When CrGa (Cmcm, no. 63) is calculated with DFT-PBEsol, the min. optical phonon freq. at Γ (imag. as negative) is 55.21 cm^-1.

When Zr2VN3 (Immm) is calculated with DFT-PBEsol, the min. optical phonon freq. at Γ (imag. as negative) is 105.2 cm^-1.

When D022 NbPd$_3$ (I4/mmm, no. 139) (-0.5% biaxial strain in the (110) plane) is calculated with DFT-r2SCAN, the min. optical phonon freq. at Γ (imag. as negative) is 147.8 cm^-1.

When Pb4SSe2Te (P4/mmm) (+1% biaxial strain in the (001) plane) is calculated with DFT-r2SCAN, the min. optical phonon freq. at Γ (imag. as negative) is -79.80 cm^-1.

When corundum V2O3 (R-3c) is calculated with MACE-MPA-0 (machine-learned potential) (remark: doubtful: it relaxed to a cell whose proportions differ from the given one's by over 8%), the min. optical phonon freq. at Γ (imag. as negative) is 159.4 cm^-1.

We ran DFT-PBEsol on PbSi$_5$C$_2$ (Amm2, no. 38) and found that its min. optical phonon freq. at Γ (imag. as negative) is 68.81 cm^-1.

We ran PBEsol+D4 on Ca$_3$SeC$_3$ (Cmmm, no. 65) (+1% uniaxial strain along [010]) and found that its min. optical phonon freq. at Γ (imag. as negative) is 46.28 cm^-1.

We ran rVV10 on Nb$_2$S (P4/nmm, no. 129) (+3% uniaxial strain along [110], other dimensions held) and found that its min. optical phonon freq. at Γ (imag. as negative) is 56.13 cm^-1.

When 1T-tin(IV) selenide is calculated with CHGNet 0.3.0+D3(BJ) (machine-learned potential) (remark: doubtful: it relaxed to a cell whose proportions differ from the given one's by over 8%), the min. optical phonon freq. at Γ (imag. as negative) is 79.71 cm^-1.

When HgAl$_2$Se$_2$Te$_2$ (C2, no. 5) is calculated with DFT-HSE06, the min. optical phonon freq. at Γ (imag. as negative) is 38.16 cm^-1.

When Pt$_7$Ni$_2$ (P$\bar{3}$1m, no. 162) (at 5 GPa) is calculated with MEAM (force field), the min. optical phonon freq. at Γ (imag. as negative) is 77.95 cm^-1.

We ran SG4 on GaAl$_3$P$_2$Bi$_2$ (R3m, no. 160) (+1.5% biaxial strain in the (0001) plane) and found that its min. optical phonon freq. at Γ (imag. as negative) is 23.74 cm^-1.

We ran DFT-HSE06 on CaCu$_4$P$_2$ (R$\bar{3}$m, no. 166) (+0.5% biaxial strain in the (0001) plane) and found that its min. optical phonon freq. at Γ (imag. as negative) is 78.64 cm^-1.

We ran DFT-r2SCAN on Cd$_4$ZnS$_5$ (R3m, no. 160) and found that its min. optical phonon freq. at Γ (imag. as negative) is 29.54 cm^-1, its direction-averaged optical dielectric constant is 5.508 and its orientationally averaged refractive index in the long-wavelength limit is 2.347.

When AgCo$_2$BO$_4$ (I$\bar{4}$2m, no. 121) is calculated with PET-OMat-S (machine-learned potential) (remark: not the ground state), the min. optical phonon freq. at Γ (imag. as negative) is 84.43 cm^-1.

When WAlO$_4$ (C2/m, no. 12) (+2% biaxial strain in the (001) plane, other dimensions held) is calculated with DFT-r2SCAN, the min. optical phonon freq. at Γ (imag. as negative) is 148.0 cm^-1.

When Hf$_2$Ta$_2$CN$_3$ (Pmmm, no. 47) is calculated with PET-MAD-S 1.6 (machine-learned potential), the min. optical phonon freq. at Γ (imag. as negative) is 27.49 cm^-1.

When Ca$_2$PtGaO$_6$ (R$\bar{3}$, no. 148) (at 4 GPa) is calculated with DFT-HSE06, the min. optical phonon freq. at Γ (imag. as negative) is 64.99 cm^-1.

When KLiMgTe$_2$ (P3m1, no. 156) is calculated with DFT-r2SCAN, the min. optical phonon freq. at Γ (imag. as negative) is 58.28 cm^-1, the direction-averaged optical dielectric constant is 4.394, the orientationally averaged refractive index in the long-wavelength limit is 2.096 and the extraordinary minus ordinary refractive index is -0.062.

We ran SevenNet-0 (machine-learned potential) on FePtCoNi$_5$ (P4/mmm, no. 123) and found that its min. optical phonon freq. at Γ (imag. as negative) is 96.27 cm^-1.

We ran AM05 on KLi2Sb (Fm-3m) and found that its min. optical phonon freq. at Γ (imag. as negative) is 121.0 cm^-1.

We ran DFT-r2SCAN on Hf$_6$NiSb$_2$ (P$\bar{6}$2m, no. 189) and found that its min. optical phonon freq. at Γ (imag. as negative) is 87.58 cm^-1.

We ran r²SCAN+D3(BJ)-ATM on BaSbBiO$_6$ (P312, no. 149) and found that its min. optical phonon freq. at Γ (imag. as negative) is 91.35 cm^-1, its direction-averaged optical dielectric constant is 3.636, its orientationally averaged refractive index in the long-wavelength limit is 1.907 and its extraordinary minus ordinary refractive index is -0.226.

When MgCdPd$_3$Si (R3m, no. 160) (+1.6% uniaxial strain along [1-100], other dimensions held) is calculated with DFT-r2SCAN, the min. optical phonon freq. at Γ (imag. as negative) is -43.70 cm^-1.

When B2 NiAl (Pm-3m) (+2% uniaxial strain along [110]) is calculated with DFT-HSE06, the min. optical phonon freq. at Γ (imag. as negative) is 280.1 cm^-1.

When BaCdPt$_2$Ga (I$\bar{4}$m2, no. 119) is calculated with DFT-r2SCAN, the min. optical phonon freq. at Γ (imag. as negative) is 58.01 cm^-1.

When NaCaLuH$_6$ (P$\bar{6}$, no. 174) (at 5 GPa) is calculated with DFT-PBEsol, the min. optical phonon freq. at Γ (imag. as negative) is 73.21 cm^-1.

We ran PET-OMAD-S (machine-learned potential) on HfTi$_4$MoN$_6$ (P4/mmm, no. 123) and found that its min. optical phonon freq. at Γ (imag. as negative) is -109.3 cm^-1.

When magnesium metasilicate post-perovskite (+1.12% shear strain between [010] and [100]) is calculated with rigid-ion Morse (force field), the min. optical phonon freq. at Γ (imag. as negative) is 140.0 cm^-1.

We ran DFT-PBEsol on LaPdGa2Si (Imm2) and found that its min. optical phonon freq. at Γ (imag. as negative) is 48.63 cm^-1, its e-ph coupling constant is 0.347 and its mean free path of electrons at 300 K is 8.493 nm.

We ran DFT-PBEsol on V5Mo2 (R-3m) (on the lattice of Nb5Mo2) and found that its min. optical phonon freq. at Γ (imag. as negative) is 130.0 cm^-1.

We ran PET-OMat-S (machine-learned potential) on Ti2NbSn (Cmcm) and found that its min. optical phonon freq. at Γ (imag. as negative) is 90.38 cm^-1.